Computed values

[r²SCAN+rVV10] Rb2KPaI8 in P-1, No. 2: nearest-neighbour Pa–I distance = 2.93 Å, nearest-neighbour K–I distance = 3.33 Å, nearest-neighbour Rb–I distance = 3.51 Å
[r²SCAN+rVV10] C26H36N4O6 in P-1, No. 2: nearest-neighbour H–N distance = 1.02 Å, nearest-neighbour H–O distance = 1.03 Å, nearest-neighbour C–H distance = 1.08 Å, nearest-neighbour C–O distance = 1.22 Å, nearest-neighbour C–N distance = 1.33 Å, distance between nearest carbon atoms = 1.39 Å